Calculated properties

Compound, Symmetry, System, Functional, Remark, Formation energy [eV per atom]
In5BN3P3, Cm, -, MACE-MPA-0 (machine-learned potential), -, 0.14
Co2AuCu3Sn6, P312, -, GGA-PBE, doubtful: it includes the strain energy of another functional's geometry, -0.04
NaBiTi2O6, Fm-3m, -, r²SCAN, -, -2.60
Sn2SbPCl2, -, two-dimensional crystal, r²SCAN, -, -0.40
InLiO, P4/mmm, -, PBE+D3, -, -1.20
CdHg3SeTe3, P4/mmm, -, DFT-LDA, doubtful: it includes the strain energy of another functional's geometry, -0.12
Rb3NbO8, I-42m, -, revTPSS, doubtful: it includes the strain energy of another functional's geometry, -1.35
FeSbS2Te2, P-6m2, -, rev-vdW-DF2, -, -0.04